When TiMoSe4 in Cm is calculated with r2SCAN+D3(BJ)-ATM, the V/N is 21 Å^3/atom. We ran PET-OMat-S (machine-learned potential) on GaCu2AuMg4 in C2/m and found that its V/N is 17 Å^3/atom. When AuRb2Cs3Sb2 in R-3m is calculated with DFT-PBEsol, the V/N is 42 Å^3/atom. When Zn3AuCaSr in Cm is calculated with DFT-PBEsol, the V/N is 21 Å^3/atom.